First-principles data

amorphous In-Ga-Zn oxide (In:Ga:Zn = 2:1:1), In atom (neighbours O at 2.05, 2.06, 2.07, 2.12 and 2.48 Å; nearest metal Ga at 3.09 Å; 2.77 Å from the defect) at interstitial H (charge 0; as H on metal; nearest metals Zn at 1.7 Å, In at 2.1 Å, Zn at 2.6 Å, In at 2.8 Å and In at 3.0 Å); DFT-r2SCAN (remark: a learned potential made the glass; the structure isn't a minimum in HSE06; this method's Ga and In couplings were 30 to 70% too small in two measured radicals; the isotropic part lacks core polarization; this form is never the stable one in HSE06); ¹¹⁵In isotropic hyperfine coupling constant: -38.4 MHz; A_min(¹¹⁵In) (hyperfine principal value of smallest magnitude): -37.9 MHz; ¹¹⁵In A-tensor principal value (middle by absolute value): -38.1 MHz; A_max(¹¹⁵In) (hyperfine principal value of largest magnitude): -39.2 MHz
perfect crystal of bcc Mo, tensile test along the (114) normal at 0 K with fixed in-plane lattice parameters and no shear, slip prevented by using the smallest cell, tension taken as positive; DFT-r2SCAN; normal stress at 0% elongation: -0.1 GPa; normal stress at 3% elongation: 12.5 GPa; normal stress at 6% elongation: 22.4 GPa; normal stress at 9% elongation: 30.1 GPa; normal stress at 12% elongation: 35.8 GPa; normal stress at 15% elongation: 39.4 GPa
amorphous InGaZnO_x (In/Ga/Zn molar ratio 10/1/1), O atom (bonded to 4 In; 3.74 Å from the defect) at interstitial H (charge -1; as a hydroxyl; nearest metals In at 2.4 Å, In at 2.5 Å, In at 2.5 Å, In at 2.6 Å and In at 3.1 Å); DFT-r2SCAN (remark: such values missed their lab check; a learned potential made the glass; it may ionize in a larger cell; metals trap two of the electrons, and in HSE06 such forms are almost never as stable as charge +1; includes a lasting rearrangement of the glass); ¹⁷O C_Q: -2.62 MHz; electric field gradient asymmetry parameter: 0.15
SiO2 on the polar faces of 4H-SiC (model 4), C dangling bond (backed by three C, a C on a Si site of the top layer) with N in place of the C (charge 0; 0.9 Å into the 4H-SiC from the interface at the Si face (0001) of 4H-SiC; nearest its centre are N at 0.0 Å, C at 1.6 Å and C at 1.6 Å) in a stack; PBEsol on HSE06 geometries (remark: atoms' shifts narrowly missed their lab check; one small model of the interface); mean initial-state C 1s core-electron binding energy shift (ΔCEBE) induced by the defect on 3 atoms lying 1.6 Å from its centre: 0.70 eV; mean initial-state Si 2p core-electron binding energy shift (ΔCEBE) induced by the defect on 3 atoms lying 2.9 Å from its centre: -0.02 eV; initial-state C 1s BE with the defect minus that without it, for one atom 3.0 Å from the defect center: 0.02 eV; mean initial-state Si 2p core-electron binding energy shift (ΔCEBE) induced by the defect on 6 atoms lying 3.0 Å from its centre: 0.10 eV; mean initial-state O 1s core-electron binding energy shift (ΔCEBE) induced by the defect on 3 atoms lying 3.5 Å from its centre: -0.01 eV
amorphous InGaZnO4 (cooled at 3 K/ps), Ga atom (neighbours O at 1.89, 1.90, 1.96 and 2.30 Å; nearest metal Zn at 2.78 Å; 1.51 Å from the defect) with the most spin in its sphere at an O vacancy (charge +1; the missing O was bonded to 1 Ga and 2 Zn; nearest metals Ga at 1.5 Å, Zn at 2.0 Å, Zn at 2.0 Å, Ga at 2.9 Å and Ga at 3.0 Å); DFT-r2SCAN (remark: not checked against measurements; a learned potential made the glass; this method's Ga and In couplings were 30 to 70% too small in two measured radicals; the isotropic part lacks core polarization; this form is never the stable one in HSE06); A_iso(⁶⁹Ga): 1911 MHz; ⁶⁹Ga principal hyperfine coupling (smallest in magnitude): 1848 MHz; ⁶⁹Ga hyperfine tensor eigenvalue of second-largest magnitude: 1852 MHz; ⁶⁹Ga HFC tensor principal value of greatest magnitude: 2035 MHz
TiN(111) with a full monolayer of O at the next-layer N lattice sites and 1/3 ML H bonded to O, bis(cyclopentadienyl)ruthenium adsorbed, cell footprint 0.93 nm², gas pressure set to 10 Pa; transition-state theory on rev-vdW-DF2//r²SCAN+rVV10 (remark: not checked against measurements); log10 of the equilibrium site occupancy (fraction of sites) by the intact molecule at 250 °C, neglecting reactions: -5.7
hydroxylated α-Al₂O₃(0001) slab carrying 15.3 bridging OH groups per square nanometer of surface, surface Al atom (bonded to 5 O, and to N of the adsorbate; 1.2 Å below the adsorbate-free surface's top heavy atom) beside the adsorbed product of the step OH* + aniline → NHPh* + H2O, θ = 0.73 nm⁻²; r²SCAN on r²SCAN+rVV10 geometries (remark: the product may have lower forms); Bader charge on Al in the ground state: 2.51 e; Bader charge of Al with the core hole (hole charge included): 2.93 e
formation of Si(OH)₃(CH₃) and Si(OH)₄ from Si(OH)₂(CH₃)(OSi(OH)₃) and H₂O in aqueous solution, undissociated species, c = 1 mol/L, pure H2O as implicit solvent only; r²SCAN-D4/SMD//B3LYP-D4 (remark: checked against only a few measurements); ΔG_rxn at 25 °C: 3.5 kJ mol⁻¹